Simulation summary

isolated Sb adatom at the B-type step (triangular microfacet) on Ti(0001)
functional: RPBE
remark: not checked against measurements
adsorption energy at the step's foot, from the free atom (negative if bound): -4.529 eV